Cu2Al2SSe3 in C2, Co_{Cu}, x_Co = 25% / r2SCAN / net spin moment of the cell: 2 μB / largest spin moment on one atom: 1.803 μB
SrSi2-type barium disilicide, Co_{Si}, 1 of 32 replaced / r2SCAN / net spin moment of the cell: 1 μB / largest spin moment on one atom: 1.219 μB
zinc-blende magnesium selenide in F-43m, Cr_{Mg}, 1 of 27 replaced / r2SCAN / net spin moment of the cell: 4 μB / largest spin moment on one atom: 3.671 μB
KBiSTe in R3m, Bi_{S}^×, cell size N_atoms = 28 / r2SCAN / net spin moment of the cell: 1 μB / largest spin moment on one atom: 0.335 μB
UCoO4 in Imma, Fe substituting for Co, 1 in 4 / r2SCAN (remark: doubtful: the moment doesn't fit the electron count, so bands are partly filled on this k-mesh) / net spin moment of the cell: 13.26 μB / largest spin moment on one atom: 3.473 μB
CrO2 (chromium dioxide) in Pnma, S_{O} (site 2 of 2), x_S = 12.5% / LDA (remark: doubtful: the k-mesh, or the interpolation on it, may be too coarse) / net spin moment of the cell: 8.178 μB
rhombohedral BiAlO3, Se_{Bi}, 1 of 8 replaced / PBEsol (remark: doubtful: the moment doesn't fit the electron count, so bands are partly filled on this k-mesh) / net spin moment of the cell: 0.851 μB / largest spin moment on one atom: 0.339 μB
UAsSb in P4/nmm, Sb_{As}^×, cell size N_atoms = 24 / SOGGA11 (remark: doubtful) / net spin moment of the cell: 0.126 μB
BaCaAs2 in P-6m2, Ge_{As}, 1 of 16 replaced / PBEsol+D3 (remark: doubtful: the moment doesn't fit the electron count, so bands are partly filled on this k-mesh) / net spin moment of the cell: 0.889 μB / largest spin moment on one atom: 0.335 μB
Sr8AuAs5 in I-4, Au_{As}^× (site 1 of 2), cell size N_atoms = 28 / r2SCAN (remark: doubtful) / net spin moment of the cell: 2 μB
Ag2CdSiS4 in Pmn21, W substituting for Cd, 1 in 4 / BEEF-vdW / net spin moment of the cell: 1.925 μB / largest spin moment on one atom: 1.116 μB
CuAlSnSe4 in Imma, Ni_{Cu}, 1 of 4 replaced / GAM (remark: doubtful: the moment doesn't fit the electron count, so bands are partly filled on this k-mesh) / net spin moment of the cell: 1.11 μB / largest spin moment on one atom: 0.798 μB
K2MgC2O6 in R-3m, Ag_{Mg}, 1 of 4 replaced / SOGGA (remark: doubtful: the moment doesn't fit the electron count, so bands are partly filled on this k-mesh) / net spin moment of the cell: 0.775 μB / largest spin moment on one atom: 0.275 μB
Cd2Si2PAs3 in C2, Ge_{P}, 1 of 4 replaced / r²SCAN+rVV10 / net spin moment of the cell: 1 μB / largest spin moment on one atom: 0.202 μB
wurtz-stannite MgCu2SiS4, Fe_{Mg}, 1 of 4 replaced / r2SCAN / net spin moment of the cell: 4 μB / largest spin moment on one atom: 3.327 μB
CsCrI3 (cesium chromium triiodide) in Pbcn, Te_{I} (site 1 of 2), 1 of 24 replaced / GAM / net spin moment of the cell: 31 μB / largest spin moment on one atom: 3.820 μB